non-crystalline SiO2 with 4.1 surface OH groups per square nanometer, reaction O-[C3H9Si]* + Si(NCO)4 → O-Si(NCO)3* + [C3H9Si]NCO at a full inhibitor layer of (dimethylamino)trimethylsilane (bound by SiMe3(NMe2) + H* → SiC3H9* + C2H7N; 2.8 per nm²), slab cell with a surface area of 1.45 nm²
functional: r2SCAN+rVV10
remark: not checked against measurements; one patch of a glass that a learned potential made; the slab has a lower form
reaction energy (from the separated reactants to the adsorbed products): -0.73 eV

adsorbate-free amorphous HfO2, reaction Ru(EtCp)2 → Ru(EtCp)* + EtCp* (Ru(EtCp)2 = bis(ethylcyclopentadienyl)ruthenium), slab cell with a surface area of 1.19 nm²
functional: rev-vdW-DF2//r2SCAN+rVV10
remark: r2SCAN+rVV10 missed its lab check on barriers; a lower path may exist; one patch of a glass that a learned potential made
transition-state energy (relative to the separated reactants): 1.21 eV

TiN (100), bare, reaction C8H18O3P* + H2 → OctPO3H2 + H* at a full inhibitor layer of octylphosphonic acid (bound by OctPO3H2 → PC8H18O3* + ½ H2; 5.0 per nm²), slab cell with a surface area of 1.78 nm²
functional: optB88-vdW//r2SCAN+rVV10
remark: r2SCAN+rVV10 missed its lab check on layers' densities and losses; the saddle may be that of another motion
activation barrier (from the adsorbed state): 1.66 eV
transition-state energy (relative to the separated reactants): 1.58 eV

bare (0001) face of ruthenium, bis(acetylacetonato)dicarbonylruthenium adsorbed on a full inhibitor layer of butanethiol (bound by BuSH → C4H9S* + ½ H2; 5.7 per nm²), slab cell with a surface area of 1.57 nm²
functional: optB88-vdW//r2SCAN+rVV10
remark: not checked against measurements
molecular adsorption energy (negative if bound): -0.82 eV